{"formula": "SiNCl", "sg": "Pca21", "xc": "r2SCAN+D4", "E_form [eV/atom]": -1.41}
{"formula": "GePb3S4", "sg": "I4/mmm", "xc": "r2SCAN+rVV10", "E_form [eV/atom]": -0.50}
{"formula": "rock-salt magnesium selenide", "xc": "HSE06+D3", "E_form [eV/atom]": -1.50, "experiment": "formation enthalpy -272.3 kJ/mol, or -1.411 eV/atom (rocksalt, 298 K)"}
{"formula": "BGaPt3", "sg": "Cmcm", "xc": "r²SCAN", "E_form [eV/atom]": -0.38}
{"formula": "Hg2SeTe3Zn2", "sg": "C2", "xc": "r2SCAN+rVV10", "E_form [eV/atom]": -0.38}
{"formula": "Al2Pd5Y", "sg": "I4/mmm", "xc": "r2SCAN+rVV10", "E_form [eV/atom]": -0.95}
{"formula": "ZnS (zinc sulfide)", "sg": "R3m", "xc": "r2SCAN+rVV10", "E_form [eV/atom]": -0.97, "experiment": "ZnS (phase not stated): formation enthalpy -205 kJ/mol (298 K)"}
{"formula": "In2MgSc5", "sg": "Amm2", "xc": "r²SCAN", "E_form [eV/atom]": -0.34}
{"formula": "TiCrC2", "sg": "P63/mmc", "xc": "r²SCAN", "E_form [eV/atom]": -0.43}
{"formula": "NaLuTe2", "sg": "R-3m", "xc": "r2SCAN+rVV10", "E_form [eV/atom]": -1.49}
{"formula": "zinc-blende ZnPo", "xc": "r²SCAN", "E_form [eV/atom]": -0.30}
{"formula": "KO6SbW", "sg": "Ima2", "xc": "r²SCAN", "E_form [eV/atom]": -2.07}